compound & system & method & remark & dopant site energy relative to the mid-film position (negative = more stable) [eV per Al] \\
\hline
free-standing HfO2 slab (parent phase: tetragonal P42/nmc, orientation: (101), cation layers: 6) & indexed on a 3.6 × 3.6 × 5.2 Å cell, bare, doped with 1 Al for Hf and 1 F for O per 45 Å² cell, dopants in the second cation layer & PBEsol on r2SCAN+rVV10 geometries & the same calculation in r2SCAN+rVV10 missed its lab check; the doped film is only metastable; the doped film is only metastable with the dopants in the middle & -0.238 \\